According to r2SCAN+D3(BJ), PtTe (R-3m) (-1.6% biaxial strain in the (0001) plane) has a lattice strain Δd/d0 of the (0001) planes of 2.176 %.
At the r2SCAN+D4 level, digallium pentatelluride (I4/m, no. 87) shows an enthalpy of formation of -0.29 eV/atom.
According to r2SCAN meta-GGA, ε-Ag3Sn has a lowest Γ-point phonon frequency excluding acoustic modes (imaginary reported as negative) of 61.23 cm^-1.
According to HSE06 hybrid DFT, CdSn2I6 (C2/m, no. 12) (uniaxial [100] strain of +1%, laterally clamped) has a calculated bandgap energy of 2.24 eV.
At the MACE-MPA-0 (machine-learned potential) level, Ru2Si (Fm-3m) (remark: without LO-TO splitting) shows a highest phonon wavenumber at q = 0 (without LO–TO splitting) of 315 cm^-1.
At the DFT (PBEsol) level, γ-silicon nitride shows a lowest Γ-point phonon frequency excluding acoustic modes (imaginary reported as negative) of 309.1 cm^-1.
According to HSE06 hybrid DFT, Rb2MnCl4Br2 (I4/mmm) (on the lattice of K2MnCl4Br2) has a lowest Γ-point phonon frequency excluding acoustic modes (imaginary reported as negative) of 32.52 cm^-1.
At the SG4 level, ordered YSn0.5Ge0.5 (Pm, no. 6) shows an electronic density of states near the Fermi level (within about 0.4 eV) of 0.522 states/eV per atom and an alloy formation enthalpy from the Cmcm parent compounds YSn and YGe of 28.11 meV atom⁻¹.